First-principles data

compound  case  theory  remark  result
the reaction Ru(acac)2(CO)2* → Ru(acac)2(CO)* + CO* on Ru(0001) precovered with 13.2 Al per nm²  1.59 nm² cell, acac: acetylacetonate  harmonic transition-state theory on optB88-vdW//rev-vdW-DF2  the same calculation in rev-vdW-DF2 missed its lab check on clean surfaces' barriers; the barrier may be far too high, as the path may not begin at the reactant's lowest pose; the surface itself rearranges; the search may have missed a lower arrangement of the layer; may be too fast, as any rise to the separated fragments isn't counted  log10 of the reactive uptake coefficient per gas-surface collision at T = 300 °C 0.0
surface step Ti(C₆H₆)₂* → Ti(C₆H₆)* + C₆H₆* on Si-terminated C54-TiSi₂(111) with a preadsorbed Cl coverage of 8.8 nm⁻²  surface cell area 1.82 nm²  harmonic transition-state theory on RPBE//rev-vdW-DF2  the layer has a lower arrangement that the search missed; the barrier may be far too high, as the path may not begin at the reactant's lowest pose; the surface itself rearranges; the layer rearranges into a higher form than its reference, and a lower one may exist; may include a further rebuilding of the surface; any barrier to entering the layer is left out; DFT didn't follow the whole path; may be too fast, as any rise to the separated fragments isn't counted  base-10 logarithm of the reaction probability per incident gas molecule at 300 °C, if not blocked by the layer -9.4
the reaction SiH3Cl* → SiH2Cl* + H* on Si-terminated NbSi2(10-12) precovered with 3.9 N(CH3)2 per nm²  1.53 nm² cell  harmonic transition-state theory on rev-vdW-DF2  this method missed its lab check on clean surfaces' barriers; the layer rearranges into a higher form than its reference, and a lower one may exist; any barrier to entering the layer is left out  base-10 logarithm of the reaction probability per incident gas molecule at 300 °C, if not blocked by the layer -2.1
WCl₅(a) → WCl₄(a) + Cl(a) on Si-terminated t-WSi₂(112) predosed to a coverage of 7.2 H atoms/nm²  surface cell area 1.24 nm²  harmonic transition-state theory on optB88-vdW//rev-vdW-DF2  the same calculation in rev-vdW-DF2 missed its lab check on clean surfaces' barriers; the surface itself rearranges; the layer rearranges into a higher form than its reference, and a lower one may exist; may be too fast, as any rise to the separated fragments isn't counted  base-10 logarithm of the reaction probability per incident gas molecule at 300 °C, if not blocked by the layer 0.0
dissociation of adsorbed SiHCl₃ into SiHCl₂* and Cl* on the Co/Si-terminated (100) surface of CoSi at a Cp precoverage of 1.9 nm⁻²  surface cell area 1.56 nm²  harmonic transition-state theory on RPBE//rev-vdW-DF2  any barrier to entering the layer is left out; DFT didn't follow the whole path  base-10 logarithm of the reaction probability per incident gas molecule at 300 °C, if not blocked by the layer -11.0
reaction Si2Cl6* → 2 SiCl3* on Si-terminated tetragonal MoSi2(112) precovered with 2.4 (CH3)3CN per nm²  surface cell area 1.65 nm²  harmonic transition-state theory on RPBE//rev-vdW-DF2  only an estimate, as no saddle converged; may be too fast, as any rise to the separated fragments isn't counted  base-10 logarithm of the reaction probability per incident gas molecule at 300 °C, if not blocked by the layer -26.6
the reaction HCOOH* → COOH* + H* on Rh(211) precovered with 2.8 CH2CHCH2 per nm²  1.07 nm² cell  harmonic transition-state theory on r2SCAN+rVV10//rev-vdW-DF2  the same calculation in rev-vdW-DF2 missed its lab check on clean surfaces' barriers; the layer rearranges into a higher form than its reference, and a lower one may exist; any barrier to entering the layer is left out; the slab's lower magnetic state isn't used  base-10 logarithm of the reaction probability per incident gas molecule at 300 °C, if not blocked by the layer 0.0
the reaction Ir(MeCp)(cod)* → Ir(cyclo[C(CH2)CHCHCHCH])(cod)* + H* on Ir(111) precovered with 3.7 NH per nm²  1.61 nm² cell, cod: 1,5-cyclooctadiene  harmonic transition-state theory on RPBE//rev-vdW-DF2  the layer has a lower arrangement that the search missed; the search may have missed a lower arrangement of the layer; any barrier to entering the layer is left out; may be too fast, as any rise to the separated fragments isn't counted  base-10 logarithm of the reaction probability per incident gas molecule at 300 °C, if not blocked by the layer -22.3
decomposition of CH₃OH* to CH₃O* + H* on the (321) surface of molybdenum precovered with ethylbenzene at 1.2 molecules per square nanometer  1.67 nm² cell, PhEt: ethylbenzene  harmonic transition-state theory on RPBE//rev-vdW-DF2  any barrier to entering the layer is left out  base-10 logarithm of the reaction probability per incident gas molecule at 300 °C, if not blocked by the layer -3.0
reaction NiCp(NO)* → Ni(cyclo[CCHCHCHCH])(NO)* + H* on Al/Ni-terminated NiAl(110) precovered with 3.0 (Cp) per nm²  surface cell area 1.64 nm²  harmonic transition-state theory on rev-vdW-DF2  this method missed its lab check on clean surfaces' barriers; any barrier to entering the layer is left out; may be too fast, as any rise to the separated fragments isn't counted  base-10 logarithm of the reaction probability per incident gas molecule at 300 °C, if not blocked by the layer -5.9
reaction Ta(CH₃)₃Cl₂* → Ta(CH₃)₂Cl₂* + CH₃* on Si-terminated TaSi₂(101̄2) precovered with 6.5 CH₃ per nm²  surface cell area 1.53 nm²  harmonic transition-state theory on RPBE//rev-vdW-DF2  the surface itself rearranges; the layer rearranges into a higher form than its reference, and a lower one may exist; may be too fast, as any rise to the separated fragments isn't counted  base-10 logarithm of the reaction probability per incident gas molecule at 300 °C, if not blocked by the layer -45.2
elementary step Ni(CO)₄* → Ni(CO)₃* + CO* over the Ni/Si termination of NiSi(111) after deposition of 7.8 Ni atoms per nm²  surface cell area 1.16 nm²  harmonic transition-state theory on rev-vdW-DF2  this method missed its lab check on clean surfaces' barriers; the saddle is mainly another motion than the bond's breaking; may be too fast, as any rise to the separated fragments isn't counted  log10 of the reactive uptake coefficient per gas-surface collision at T = 300 °C 0.0
splitting of surface-bound Ta(CH₃)₃Cl₂ into adsorbed Ta(CH₂)(CH₃)₂Cl₂ and one hydrogen adatom on the aluminum-terminated (110) face of Al₃Ta precovered with 7.2 chlorine atoms per square nanometer  surface cell area 1.4 nm²  harmonic transition-state theory on rev-vdW-DF2  this method missed its lab check on clean surfaces' barriers; the layer has a lower arrangement that the search missed; the surface itself rearranges; counts from the reactant's rearranged layer; may include a further rebuilding of the surface; a lower path may have been missed; may be too fast, as any rise to the separated fragments isn't counted  base-10 logarithm of the reaction probability per incident gas molecule at 300 °C, if not blocked by the layer -11.6
cyclo[C(CH₃)(SiI₃)CHCHCHCH]* → (MeCp)* + SiI₃* on the Si-terminated HfSi(210) surface (axes b < c < a)  -  harmonic transition-state theory on RPBE//rev-vdW-DF2  it probably has a faster way to split; further bonds break past the saddle  log10 of the reactive uptake coefficient per gas-surface collision at T = 300 °C -6.6
reaction Cu(dmap)2* → Cu(dmap)* + dmap* on Al-terminated θ-CuAl2(001) precovered with 2.7 CH3CH(CH2)CH3 per nm²  1.83 nm² cell, dmap: 1-dimethylamino-2-propoxide  harmonic transition-state theory on r2SCAN+rVV10//rev-vdW-DF2  the same calculation in rev-vdW-DF2 missed its lab check on clean surfaces' barriers; the surface itself rearranges; the layer rearranges into a higher form than its reference, and a lower one may exist; the search may have missed a lower arrangement of the layer; any barrier to entering the layer is left out; may be too fast, as any rise to the separated fragments isn't counted  base-10 logarithm of the reaction probability per incident gas molecule at 300 °C, if not blocked by the layer 0.0
the reaction Al(Me-amd)(CH3)2* → Al(Me-amd)(CH3)* + CH3* on Cu(111)  Me-amd: N,N'-dimethylacetamidinate  harmonic transition-state theory on optB88-vdW//rev-vdW-DF2  the same calculation in rev-vdW-DF2 missed its lab check on barriers  log10 of the reactive uptake coefficient per gas-surface collision at T = 300 °C -1.3
reaction Co(tmeda)Cl2* → Co(CH3N(CH3)CH2CHN(CH3)CH3)Cl2* + H* on Si-terminated CoSi2(111) precovered with 6.1 I per nm²  1.49 nm² cell, tmeda: tetramethylethylenediamine  harmonic transition-state theory on optB88-vdW//rev-vdW-DF2  the same calculation in rev-vdW-DF2 missed its lab check on clean surfaces' barriers; the barrier may be too high, as the path starts above the reactants' lowest state; the layer rearranges into a higher form than its reference, and a lower one may exist; the search may have missed a lower arrangement of the layer; may be too fast, as any rise to the separated fragments isn't counted  base-10 logarithm of the reaction probability per incident gas molecule at 300 °C, if not blocked by the layer -23.5
the reaction Ru(tmm)(CO)3* → Ru(CH2C(CH)CH2)(CO)3* + H* on Al-terminated RuAl(100) precovered with 22.3 Ru per nm²  1.61 nm² cell, tmm: trimethylenemethane  harmonic transition-state theory on r2SCAN+rVV10//rev-vdW-DF2  the same calculation in rev-vdW-DF2 missed its lab check on clean surfaces' barriers; the program warned about an electronic state; the search may have missed a lower arrangement of the layer; may be too fast, as any rise to the separated fragments isn't counted  log10 of the reactive uptake coefficient per gas-surface collision at T = 300 °C 0.0
reaction SiH₃N(CH₃)₂* → SiH₂N(CH₃)₂* + H* on Si-terminated PtSi(011) (axes b < a < c) precovered with 5.1 F per nm²  surface cell area 1.58 nm²  harmonic transition-state theory on RPBE//rev-vdW-DF2  the surface itself rearranges; the layer rearranges into a higher form than its reference, and a lower one may exist; any barrier to entering the layer is left out; DFT didn't follow the whole path; may be too fast, as any rise to the separated fragments isn't counted  base-10 logarithm of the reaction probability per incident gas molecule at 300 °C, if not blocked by the layer -16.0
elementary step RuF₅* → RuF₄* + F* on RuSi(110) (CsCl structure, Ru/Si termination) precovered with 14.4 Si nm⁻²  surface cell area 0.97 nm²  harmonic transition-state theory on RPBE//rev-vdW-DF2  no saddle was found on the path; may be too fast, as any rise to the separated fragments isn't counted; further bonds break past the saddle  log10 of the reactive uptake coefficient per gas-surface collision at T = 300 °C 0.0
AlI₃* → AlI₂* + I* on Al/Sc-terminated Al₃Sc(111) with 2.5 Me-amd per nm²  2.03 nm² cell, Me-amd: N,N'-dimethylacetamidinate  harmonic transition-state theory on rev-vdW-DF2  this method missed its lab check on clean surfaces' barriers; may be too fast, as any rise to the separated fragments isn't counted  base-10 logarithm of the reaction probability per incident gas molecule at 300 °C, if not blocked by the layer 0.0
reaction AlH(CH3)2* → AlH(CH3)* + CH3* on Al-terminated γ-TiAl(110) precovered with 10.2 CH3 per nm²  surface cell area 1.37 nm²  harmonic transition-state theory on optB88-vdW//rev-vdW-DF2  the same calculation in rev-vdW-DF2 missed its lab check on clean surfaces' barriers; the layer has a lower arrangement that the search missed; the surface itself rearranges; the layer rearranges into a higher form than its reference, and a lower one may exist; may include a further rebuilding of the surface; may be too fast, as any rise to the separated fragments isn't counted  base-10 logarithm of the reaction probability per incident gas molecule at 300 °C, if not blocked by the layer -28.0